Computed values

With r2SCAN + Kubo-Greenwood on PBEsol geometries, we obtain for randomly distributed I_Al substitutional defects in cubic Al (aluminum) (Fm-3m, cubic) (5.8 defects per 100 lattice sites, static lattice, directionally averaged) (remark: the lattice partly rebuilt itself on relaxing; a cell changed shape, which a film might not allow) a residual electrical resistivity of 30.8 μΩ cm and a residual electrical resistivity normalized by defect concentration of 5.3 μΩ cm per % of sites.

Calculations on randomly distributed Ag_W substitutional defects in cubic W (tungsten) (Im-3m, cubic) (12.0 defects per 100 lattice sites, static lattice, directionally averaged) with PBEsol + Kubo-Greenwood (remark: spin-orbit coupling, which is left out, would probably raise it) yield a residual electrical resistivity of 74.1 μΩ cm and a residual electrical resistivity normalized by defect concentration of 6.2 μΩ cm per % of sites.

With LDA + Kubo-Greenwood on PBEsol geometries, we obtain for Ru24W36C40 (amorphous) (liquid-quenched, without atomic vibrations) (remark: the same calculation in r2SCAN missed its lab check on glasses; some light atoms bonded to each other; not fully relaxed; a learned potential made the glass) a ρ_0 of 169 μΩ cm.

Calculations on randomly placed Si atoms on Al sites in NiAl (Pm-3m) (11.8 per 100 lattice sites, or 24% of the Al sites, atoms at rest, averaged over directions) with r2SCAN + Kubo-Greenwood on PBEsol geometries yield a residual electrical resistivity of 7.8 μΩ cm and a residual electrical resistivity normalized by defect concentration of 0.66 μΩ cm per % of sites.

Calculations on randomly placed Mg atoms on Ru sites in RuAl (Pm-3m) (6.1 per 100 lattice sites, or 12% of the Ru sites, atoms at rest, averaged over directions) with LDA + Kubo-Greenwood on PBEsol geometries yield a residual electrical resistivity of 57.7 μΩ cm and a residual electrical resistivity normalized by defect concentration of 9.4 μΩ cm per % of sites.

Calculations on randomly placed Ge atoms on Ru sites in Ru (P63/mmc) (12.0 per 100 lattice sites, atoms at rest, averaged over directions) with PBEsol + Kubo-Greenwood yield a residual electrical resistivity of 77.4 μΩ cm and a residual electrical resistivity normalized by defect concentration of 6.5 μΩ cm per % of sites.

Calculations on chemical (antisite) disorder in hexagonal AlSc2 (P63/mmc, hexagonal) (degree of long-range order η = 0.01, 1 for perfect order, 0 for a random alloy, no lattice vibrations, isotropic average) with LDA + Kubo-Greenwood on PBEsol geometries (remark: not checked against measurements; the lattice partly rebuilt itself on relaxing; a cell changed shape, which a film might not allow) yield a residual electrical resistivity of 191 μΩ cm.

With LDA + Kubo-Greenwood on PBEsol geometries, we obtain for randomly placed Ti atoms on Rh sites in Rh (Fm-3m) (12.0 per 100 lattice sites, atoms at rest, averaged over directions) a residual electrical resistivity of 34.6 μΩ cm and a residual electrical resistivity normalized by defect concentration of 2.9 μΩ cm per % of sites.